Calculated properties

Mo2Co3Si4 [Imm2]; PBEsol; electronic DOS in a window of about ±0.4 eV centered on the Fermi energy 0.678 states/eV per atom
Ta2Ti3C5 [Immm]; r2SCAN+D3(BJ)-ATM; volume per atom 10 Å³/atom
TiSiC2 [R3m], (11-20) surface, slab thickness = 6.3 Å; r2SCAN (remark: doubtful: the cells may differ in a second way, such as a distortion that only some of them made, so their differences needn't come from the stated change); ionization potential 4.4 eV
TiNbW4N6 [Pmm2], neutral Ti vacancy, 48 atoms/cell; r2SCAN; electronic DOS in a window of about ±0.4 eV centered on the Fermi energy 0.346 states/eV per atom
PdNi5 [P-6m2], (11-20) surface, 7.6 Å film; vdW-DF-C09; electronic DOS in a window of about ±0.2 eV centered on the Fermi energy 1.706 states/eV per atom; spin polarization near E_F -80.35 %; largest on-site spin moment 0.812 μB
Mo2VO6 [P42/mnm], (001) surface, slab thickness = 8.3 Å; r2SCAN (remark: doubtful: the cell's symmetry or starting geometry may have kept it from a lower structure); electronic DOS in a window of about ±0.2 eV centered on the Fermi energy 0.200 states/eV per atom; spin polarization near E_F 22.44 %; largest on-site spin moment 1.329 μB
Ca3MnNiO6 [R-3c], neutral interstitial O, 44-atom supercell, elemental reference states; HSE06 (remark: not the ground state; doubtful: it includes the strain energy of another functional's geometry); energy of formation 1.6 eV
PdAl4Si [I41/amd], (110) surface, 10.5 Å film; LDA (remark: doubtful); electronic DOS in a window of about ±0.2 eV centered on the Fermi energy 0.368 states/eV per atom
L12 FePd3, Re dopant on a Pd site, on 1 of 24 sublattice sites; optB86b-vdW (remark: doubtful); electronic DOS in a window of about ±0.4 eV centered on the Fermi energy 1.072 states/eV per atom; spin polarization near E_F -46.28 %; net spin magnetization integrated over the cell 30.13 μB; largest on-site spin moment 3.175 μB
TaSnSe2 [P63/mmc]; PBEsol (remark: doubtful); electronic DOS in a window of about ±0.2 eV centered on the Fermi energy 0.380 states/eV per atom
Sr2AsCl [R-3m], (11-20) surface, slab thickness = 8.9 Å; HSE06; computed band-gap energy 1.6 eV
LaPt3PdB [P-31m], neutral Pt-on-B antisite defect, 36 atoms/cell; r2SCAN; mean outward relaxation of the nearest neighbours around the defect 0.304 angstrom; maximum host-atom displacement Δr_max 0.347 angstrom